compound	space group	method	result
Ba2Pd(AsO4)2	C2/m	r2SCAN	rms displacement at 298 K (Ba, a) 0.093 Å; rms displacement at 298 K (Ba, b) 0.106 Å; rms displacement at 298 K (Ba, c) 0.100 Å; rms displacement at 298 K (Pd, a) 0.088 Å; rms displacement at 298 K (Pd, b) 0.073 Å; rms displacement at 298 K (Pd, c) 0.097 Å
MgMnTi2O6	R3	r2SCAN+U	rms displacement at 298 K (O, c) 0.076 Å; rms displacement at 298 K (O, perpendicular to c) 0.071 Å
rhombohedral RbIn(SeO₄)₂	R-3	r2SCAN	rms displacement at 298 K (O, c) 0.154 Å; rms displacement at 298 K (O, perpendicular to c) 0.126 Å
tetragonal Ba₂InO₃Br	P4/nmm	r2SCAN	rms displacement at 298 K (Br, c) 0.127 Å; rms displacement at 298 K (Br, perpendicular to c) 0.106 Å
monoclinic NdY₃S₆	P2₁/m	r2SCAN	rms displacement at 298 K (Nd, a) 0.083 Å; rms displacement at 298 K (Nd, b) 0.078 Å; rms displacement at 298 K (Nd, c) 0.086 Å; rms displacement at 298 K (Y, a) 0.090 Å; rms displacement at 298 K (Y, b) 0.083 Å; rms displacement at 298 K (Y, c) 0.085 Å
orthorhombic Ca₂TaN₃	Cmc2₁	r2SCAN	rms displacement at 298 K (N, a) 0.084 Å; rms displacement at 298 K (N, b) 0.081 Å; rms displacement at 298 K (N, c) 0.092 Å
tetragonal cadmium germanium nitride	I-42d	r2SCAN	rms displacement at 298 K (Cd, c) 0.088 Å; rms displacement at 298 K (Cd, perpendicular to c) 0.074 Å; rms displacement at 298 K (Ge, c) 0.059 Å; rms displacement at 298 K (Ge, perpendicular to c) 0.058 Å; rms displacement at 298 K (N, c) 0.075 Å; rms displacement at 298 K (N, perpendicular to c) 0.069 Å
tetragonal CdBeS₂	I-42d	r2SCAN	rms displacement at 298 K (Cd, c) 0.117 Å; rms displacement at 298 K (Cd, perpendicular to c) 0.103 Å; rms displacement at 298 K (Be, c) 0.097 Å; rms displacement at 298 K (Be, perpendicular to c) 0.096 Å; rms displacement at 298 K (S, c) 0.091 Å; rms displacement at 298 K (S, perpendicular to c) 0.086 Å